Calculated properties

1. HfTaCrN₃ (C2/m, no. 12): DFT (PBEsol) mass density 12.25 g cm⁻³, mean NN distance 2.118 Å, unit cell dimension a 5.347 Å, lattice constant b 9.141 Å, length of lattice vector c 5.326 Å, conventional-cell β 109.2 degrees